First-principles data

Within r²SCAN-D4/SMD//B3LYP-D4 with 12 explicit outer waters, the aqueous equilibrium [Co(OH)3(H2O)2]⁻ ⇌ [Co(OH)4]²⁻ + H2O + H⁺ (remark: the same calculation in ωB97M-V/SMD missed its lab check; the method's mean absolute error on like measurements is 2.6 log units) is found to have an acid dissociation exponent at 25 °C of 10.8.
H⁺ dissociation from aqueous [Ta(O₂)₂(OH)₂(H₂O)]⁻ to form [Ta(O₂)₂(OH)₃]²⁻ (ligand, in any protonation state: peroxide) was studied in ωB97M-V/SMD//B3LYP-D4 with 12 explicit outer waters plus a DLPNO-CCSD(T) correction found without them (remark: the same calculation in ωB97M-V/SMD missed its lab check; the method's mean absolute error on like measurements is 1.9 log units), where its acid dissociation exponent at 25 °C equals 9.9.
Within DLPNO-CCSD(T)/CBS//B3LYP-D4 plus ωB97M-V/SMD solvation with no outer waters and a literature proton hydration energy, the aqueous equilibrium [Al(SO4)(H2O)5]⁺ ⇌ [Al(SO4)(OH)(H2O)4] + H⁺ (ligand, in any protonation state: sulfate) (remark: the same calculation in ωB97M-V/SMD missed its lab check; the method's mean absolute error on like measurements is 4.4 log units) is found to have an acid dissociation exponent at 25 °C of 1.8.
the aqueous equilibrium [Ru(C2H6O7P2)(H2O)4]⁺ ⇌ [Ru(C2H5O7P2)(H2O)4] + H⁺ (ligand, in any protonation state: 1-hydroxyethane-1,1-diphosphonate) was studied in ωB97M-V/SMD//B3LYP-D4 with 12 explicit outer waters (remark: this method missed its lab check; the method's mean absolute error on like measurements is 1.6 log units), where its acid dissociation exponent at 25 °C equals 0.1 and its standard reaction Gibbs energy at 25 °C equals 0.7 kJ mol⁻¹.